{"compound": "Rb₂HfF₆ (rubidium hafnium fluoride)", "space_group": "P3̄m1, no. 164", "method": "DD-r2SCANH with spin-orbit coupling", "smallest vertical gap relative to the band gap E_g, both from DD-r2SCANH [eV]": 0.00}